With HSE06 hybrid DFT, we obtain for an O vacancy near the interface of GeO2 on Ge(110) (0.3 Å into the amorphous GeO2 from interface 1, at a site bonded to 2 Ge) (remark: one site in one model; shallow levels aren't counted) a single stable charge state over the full range of EF in the Ge gap of 0.00 e.